Calculated properties

Q: What does r2SCAN meta-GGA give for KSeBiS (space group #8)?
A: The highest zone-centre vibration of the computed cell is 345.2 cm⁻¹.

Task: estimate the MACE-MPA-0 (machine-learned potential) result for ordered In0.5Al0.25Ga0.25P0.25As0.75 (space group #8).
Answer: highest zone-centre vibration of the computed cell 375.4 cm⁻¹ and energy of mixing from In2Al2PAs3 and In2Ga2PAs3 in the Fmm2 structure 1.490 meV/atom

Q: What does HSE06 hybrid DFT give for ordered Mo0.5W0.5O2 (space group #123)?
A: The highest zone-centre vibration of the computed cell is 726.1 cm⁻¹ and the largest spin moment on one atom is 1.494 μB.

Q: What does DFT (PBEsol) give for wurtzite magnesium sulfide (space group #186)?
A: The highest zone-centre vibration of the computed cell is 346.9 cm⁻¹.

Q: What does r2SCAN meta-GGA give for LuAl3O6 (space group #146)?
A: The highest zone-centre vibration of the computed cell is 752.0 cm⁻¹.

Q: What does r2SCAN+D3(BJ) give for OsHCl6 (space group #12) (at 2 gigapascals)?
A: The highest zone-centre vibration of the computed cell is 1034 cm⁻¹.

Task: estimate the DFT (PBEsol) result for KAlS2 (space group Ama2).
Answer: highest zone-centre vibration of the computed cell 533.1 cm⁻¹

Task: estimate the MACE-MPA-0 (machine-learned potential) result for In2SeBr4 (space group #139).
Answer: highest zone-centre vibration of the computed cell 163.3 cm⁻¹

Task: estimate the r2SCAN meta-GGA result for Cs2ScBiTe4 (space group P2/m).
Answer: highest zone-centre vibration of the computed cell 195.7 cm⁻¹

Task: estimate the rVV10 result for AlTeAt (space group P-1).
Answer: highest zone-centre vibration of the computed cell 354.0 cm⁻¹

Q: What does EAM (force field) give for Pd3CuAg2 (space group P-3m1)?
A: The highest zone-centre vibration of the computed cell is 188.2 cm⁻¹ and the energy of mixing from PdCu and PdAg in the Pm-3m structure is 17.23 meV/atom.

Q: What does r2SCAN meta-GGA give for ZnCdSi2Ge2O10 (space group C2)?
A: The highest zone-centre vibration of the computed cell is 936.8 cm⁻¹.

Task: estimate the HSE06+D3(BJ) result for ordered W0.5Mo0.5Se1.75S0.25 (space group #1).
Answer: highest zone-centre vibration of the computed cell 412.8 cm⁻¹ and energy of mixing from WMoSe4 and WMoS4 in the Cm structure 0.144 meV/atom

Q: What does DFT (PBEsol) give for ordered TaAs0.25P1.75 (space group #1)?
A: The highest zone-centre vibration of the computed cell is 433.4 cm⁻¹ and the energy of mixing from TaP2 and TaAs2 in the C2/m structure is 6.923 meV/atom.

Task: estimate the SevenNet-0 (machine-learned potential) result for Y3CuO6 (space group #10).
Answer: highest zone-centre vibration of the computed cell 597.5 cm⁻¹

Q: What does r2SCAN meta-GGA give for Ba5La (space group #123)?
A: The highest zone-centre vibration of the computed cell is 78.58 cm⁻¹.